First-principles data

Task: estimate the GGA-PBE result for MnP-type nickel monosilicide.
Answer: maximum first-shell bond length around silicon 2.668 angstrom

Task: estimate the GGA-PBEsol result for PtNiGeSi [Pmc21].
Answer: maximum first-shell bond length around silicon 2.472 angstrom

Q: What does GGA-PBEsol give for Ge5 Si3 Sn2 [Cm, monoclinic] (+2.4% (100) biaxial strain)?
A: The maximum first-shell bond length around silicon is 2.607 angstrom and the (100) out-of-plane strain is -1.291 %.

Q: What does r2SCAN meta-GGA give for Si5C3 [Pm] (at 12 GPa)?
A: The maximum first-shell bond length around silicon is 2.692 angstrom and the ΔV/V is -7.158 %.

Task: estimate the GGA-PBEsol result for O4 Si1 Sn1 [P21, monoclinic] (-0.5% (010) biaxial strain).
Answer: maximum first-shell bond length around silicon 1.643 angstrom and (010) out-of-plane strain 0.135 %

Task: estimate the GGA-PBEsol result for Ge1 Pd1 Pt1 Si1 [Pm, monoclinic] (+1% (001) biaxial strain).
Answer: maximum first-shell bond length around silicon 2.945 angstrom and (001) out-of-plane strain -1.066 %

Task: estimate the GGA-PBEsol result for Ge1 Si3 [Pmm2, orthorhombic] (under 2 GPa pressure).
Answer: maximum first-shell bond length around silicon 2.382 angstrom and ΔV/V -2.144 %

Task: estimate the GGA-PBEsol result for Ti8Si5Ge3 [Pm] (+1% biaxial strain in the (001) plane).
Answer: maximum first-shell bond length around silicon 3.067 angstrom and (001) out-of-plane strain -1.466 %

Q: What does GGA-PBEsol give for Co4 Si4 Ti1 V3 [Pm, monoclinic] (+0.8% axial strain in the [100] direction)?
A: The maximum first-shell bond length around silicon is 2.580 angstrom and the average lateral strain is -0.229 %.

Q: What does GGA-PBEsol give for Hf1 O8 Si2 Sn1 [Pm, monoclinic] (+1% (001) biaxial strain)?
A: The maximum first-shell bond length around silicon is 1.923 angstrom and the (001) out-of-plane strain is -1.069 %.

Task: estimate the GGA-PBEsol result for Cr1 Fe1 Si2 [P21, monoclinic] (+3% axial strain in the [100] direction).
Answer: maximum first-shell bond length around silicon 2.966 angstrom and average lateral strain -0.953 %

Q: What does r2SCAN meta-GGA give for W2Si3Ge [Amm2] (+1.6% biaxial strain in the (001) plane)?
A: The maximum first-shell bond length around silicon is 2.702 angstrom and the (001) out-of-plane strain is -0.532 %.

Q: What does GGA-PBE give for Ge1 N8 Si5 [Pm, monoclinic] (+1.5% (001) biaxial strain)?
A: The maximum first-shell bond length around silicon is 1.784 angstrom and the (001) out-of-plane strain is -1.064 %.

Q: What does GGA-PBEsol give for Si2 Ti1 Zr1 [P21/m, monoclinic] (-3% (100) biaxial strain)?
A: The maximum first-shell bond length around silicon is 2.884 angstrom and the (100) out-of-plane strain is 1.664 %.

Task: estimate the GGA-PBEsol result for Co1 Pt1 Si2 [Pmc21, orthorhombic] (+1.5% (001) biaxial strain).
Answer: maximum first-shell bond length around silicon 2.736 angstrom and (001) out-of-plane strain -1.117 %

Q: What does GGA-PBE give for Ge2 Si2 Ti1 V1 [F222, orthorhombic] (-0.8% axial strain in the [100] direction)?
A: The maximum first-shell bond length around silicon is 2.819 angstrom and the average lateral strain is 0.131 %.

Task: estimate the r2SCAN meta-GGA result for TiGeSiO6 [P2] (-1% uniaxial strain along [010]).
Answer: maximum first-shell bond length around silicon 1.619 angstrom and average lateral strain 0.435 %

Task: estimate the GGA-PBE result for FeB-type titanium monosilicide (under 5 GPa pressure).
Answer: maximum first-shell bond length around silicon 2.738 angstrom and ΔV/V -3.182 %

Task: estimate the GGA-PBE result for Si4 Ti3 Zr1 [Pm, monoclinic] (-2.4% (100) biaxial strain).
Answer: maximum first-shell bond length around silicon 2.850 angstrom and (100) out-of-plane strain 1.307 %

Task: estimate the GGA-PBE result for Ge1 Ni2 Si1 [Pmn21, orthorhombic] (+3% axial strain in the [100] direction).
Answer: maximum first-shell bond length around silicon 2.437 angstrom and average lateral strain -1.185 %

Q: What does r2SCAN meta-GGA give for sodium zinc orthosilicate [Pc, monoclinic] (+2.4% (001) biaxial strain)?
A: The maximum first-shell bond length around silicon is 1.648 angstrom and the (001) out-of-plane strain is -2.751 %.

Task: estimate the r2SCAN meta-GGA result for lanthanum pyrosilicate [P21/m, monoclinic] (+0.5% (001) biaxial strain).
Answer: maximum first-shell bond length around silicon 1.678 angstrom

Task: estimate the GGA-PBE result for Hf1 Si4 Ti1 [Amm2, orthorhombic] (+1.5% axial strain in the [100] direction).
Answer: maximum first-shell bond length around silicon 2.793 angstrom and average lateral strain -0.420 %

Q: What does GGA-PBE give for Mo1 Si8 Ti1 Zr2 [P2, monoclinic] (-1% axial strain in the [100] direction)?
A: The maximum first-shell bond length around silicon is 2.951 angstrom and the average lateral strain is 0.259 %.

Q: What does GGA-PBE give for TiGeSi [F222] (+3% uniaxial strain along [001])?
A: The maximum first-shell bond length around silicon is 2.843 angstrom and the average lateral strain is -0.464 %.

Task: estimate the GGA-PBE result for C3 Ge1 Si4 [Cm, monoclinic] (-1.5% axial strain in the [010] direction).
Answer: maximum first-shell bond length around silicon 2.119 angstrom and average lateral strain 0.220 %

Q: What does GGA-PBE give for C4 Ge3 Si5 [Pm, monoclinic] (under 15 GPa pressure)?
A: The maximum first-shell bond length around silicon is 2.529 angstrom and the ΔV/V is -10.41 %.

Task: estimate the DFT-LDA result for Hf1 Si4 Ti3 [Pmn21, orthorhombic] (-1% (001) biaxial strain).
Answer: maximum first-shell bond length around silicon 2.866 angstrom and (001) out-of-plane strain 0.538 %

Task: estimate the r2SCAN meta-GGA result for Hf1 Si8 Ti7 [Cm, monoclinic] (-0.8% axial strain in the [010] direction).
Answer: maximum first-shell bond length around silicon 2.813 angstrom and average lateral strain 0.231 %

Task: estimate the r2SCAN meta-GGA result for Hf1 Si4 Ta2 Zr1 [Pmm2, orthorhombic] (-2% (001) biaxial strain).
Answer: maximum first-shell bond length around silicon 3.127 angstrom and (001) out-of-plane strain 4.224 %

Task: estimate the GGA-PBEsol result for Ge3 Ni4 Si1 [Pm, monoclinic] (-1.5% (010) biaxial strain).
Answer: maximum first-shell bond length around silicon 2.416 angstrom and (010) out-of-plane strain 1.995 %

Q: What does GGA-PBEsol give for Hf1 Nb1 Si4 Ti2 [Pmmm, orthorhombic] (+2% (001) biaxial strain)?
A: The maximum first-shell bond length around silicon is 2.982 angstrom and the (001) out-of-plane strain is -2.041 %.